DFT results

the gas-phase dissociative electron attachment e⁻ + AsHBr2 → AsBr2⁻ + H | PBE0-D3(BJ)//ωB97X-D3(BJ) (remark: not checked against measurements; a ground state's spin is unsure) | thermochemical threshold energy at 0 K 0.85 eV
organosilicate glass (SiCOH) with 25% of its bridges as Si-CH2-Si (Si32C16O48H32 model), reaction Si-O + HBr → Si-Br + H-O of one molecule with one Si-O bond, mean of representative bonds, n = 3 | r²SCAN+rVV10 (remark: this method missed its lab check on reaction energies; the glass is a bond-switching model; at some sites the attacked bond doesn't fully break) | reaction energy (from the free gas and the empty glass, negative if favourable) 1.07 eV
α-cristobalite SiO2(101) with 4.9 Si-CH3 per nm², surface C atom (bonded to 3 H, and to F of the adsorbate; 0.8 Å above the adsorbate-free surface's top heavy atom) beside reacted F2 (split into CH3F (with CH3 from the slab, with no bond to the surface) and F (on Si)), coverage 0.61 per nm² | r²SCAN ΔSCF on r²SCAN+rVV10 geometries (remark: its lab check passed, but had no case like this; other products may be lower) | core-level C 1s binding energy (from the vacuum level of the adsorbate-free surface, calibrated to one measured line) 291.99 eV
gas-phase DEA reaction RuO2I2 + e⁻ → RuO2I + I⁻ | CCSD(T)//ωB97X-D3(BJ) (remark: not checked against measurements; some of this molecule's thresholds have a large triples correction) | thermochemical threshold energy at 0 K -1.37 eV
nitrogen- and fluorine-doped TiO2 anatase (1 N and 1 F in place of oxygen in 16 formula units), lowest-energy configuration found, zero stress, space group Pmm2 | r²SCAN+rVV10 (remark: not checked against measurements) | mean bond length of Ti 1.946 Å | effective coordination number of Ti 5.9
hydrogen interstitial (H_i) in a-In-Ga-Zn-O with In:Ga:Zn = 4:2:3, averaged across samples | HSE06 (relaxed in HSE06) (remark: a learned potential made the glass; the activation energy is too high, to judge by measurements) | long-range migration barrier from the deepest site (charge +1) 1.50 eV
an isolated pair of neutral Y and Re atoms, lowest electronic state found, head-on collision, by centre-of-mass energy | scalar-relativistic r²SCAN (remark: not checked against measurements) | distance of closest approach (at 300 eV) 0.939 Å | distance of closest approach (at 1000 eV) 0.703 Å | distance of closest approach (at 3000 eV) 0.517 Å
clean (110) facet of W, reaction C6H18NSi2* + H2O → SiMe3(NHSiMe3) + OH* at a full inhibitor layer of hexamethyldisilazane (bound by SiMe3(NHSiMe3) → Si2C6H18N* + ½ H2; 2.0 per nm²), in-plane cell area 1.48 nm² | rev-vdW-DF2//r²SCAN+rVV10 (remark: r2SCAN+rVV10 missed its lab check on layers' densities and losses; a higher saddle may lie on the way; some of the layer's molecules broke further as it was packed) | transition-state energy (relative to the separated reactants) 0.23 eV
wurtzite AlN with zirconium substituted on 6.25% of cation sites and a compensating cation-vacancy concentration of 2.08% of cation sites, zero stress, single Al44Zr3N48 SQS, monodomain state | r²SCAN+rVV10 (remark: this method missed its lab check) | piezoelectric constant d33 8.7 pm/V | piezoelectric constant d31 -3.1 pm/V | piezoelectric constant d15 -2.5 pm/V | piezoelectric constant d33,f of a clamped film (along c) 6.53 pm/V
gas-phase DEA reaction MgFCl + e⁻ → MgCl + F⁻ | PBE0-D3(BJ)//ωB97X-D3(BJ) (remark: not checked against measurements) | thermochemical threshold energy at 0 K 2.50 eV
amorphous HfO2 with 6.7 OH per nm², reaction HfCl4 → HfCl3* + Cl* at a full inhibitor layer of ethanethiol (bound by EtSH + OH* → C2H5S* + H2O; 3.3 per nm²), 1.19 nm² cell, gas at 10 Pa | transition-state theory on rev-vdW-DF2//r²SCAN+rVV10 (remark: not checked against measurements; from a constrained structure, not a true saddle; one patch of a glass that a learned potential made; the product can fall back, so it assumes a further step that takes 1 s; the top may be a constrained point on the way into the layer; with estimated vibrations) | log10 of the net rate per site in s⁻¹, ignoring competing reactions (150 °C) -3.0 | log10 of the net rate per site in s⁻¹, ignoring competing reactions (250 °C) -4.9 | log10 of the net rate per site in s⁻¹, ignoring competing reactions (350 °C) -6.3
wurtzite AlN with 16.7% Ca and 16.7% Hf on the cation sublattice, (0001) growth plane, -1% biaxial strain, disorder represented by a single quasi-random Al32Ca8Hf8N48 supercell | r²SCAN+rVV10 (remark: not checked against measurements) | lattice constant a 3.265 Å | lattice constant c 5.193 Å
H2O adsorbate on Al-terminated RuAl(100) bearing 20.5 O atoms nm⁻², slab cell with a surface area of 1.07 nm² | r²SCAN+rVV10//rev-vdW-DF2 (remark: the same calculation in rev-vdW-DF2 missed its lab check on clean surfaces; the surface itself rearranges; the layer has a lower arrangement that the search missed; may include a further rebuilding of the surface) | adsorption energy (negative if bound) -1.45 eV | change in adsorption energy from the clean surface (positive if weaker) -0.76 eV
interstitial O atom in the vicinity of the a-SiO2/a-InGaZnO4 interface, z = 1.1 Å into a-InGaZnO4 (z = 0 at interface 2), nearest bonded atoms 3 In at q = +2, 1 Ga and 2 Zn at q = -2 | hybrid DFT (HSE06) (remark: one site in one model; the defect moves or rebonds away from this site; this method missed its lab check; includes rebonding) | vertical level above valence band of amorphous InGaZnO4 (charge +1 to 0) 3.13 eV | relaxation energy after the vertical transition (charge +1 to 0) 1.95 eV | mass-weighted displacement ΔQ between the charge states (+1/0) 5.4 amu^½ Å
4H-SiC (space group P6_3mc, No. 186), O–P complex (O_C–P_Si), most stable configuration of each charge state | DFT (r2SCAN) (remark: not checked against measurements) | lowest principal value of the elastic dipole (positive if it expands the crystal) (charge +2, Fermi level at the valence band top) -12.1 eV | middle principal value of the elastic dipole (positive if it expands the crystal) (charge +2, Fermi level at the valence band top) -2.1 eV | highest principal value of the elastic dipole (positive if it expands the crystal) (charge +2, Fermi level at the valence band top) 14.4 eV
NO* → N* + O* on Al/Ir-terminated IrAl(110) | harmonic transition-state theory on rev-vdW-DF2 (remark: this method missed its lab check on barriers) | log10 of the forward rate constant in s⁻¹ (200 °C) 7.5 | log10 of the forward rate constant in s⁻¹ (300 °C) 8.3 | log10 of the forward rate constant in s⁻¹ (400 °C) 8.8 | log10 of the backward rate constant in s⁻¹ (300 °C, per site at unit coverages) -5.9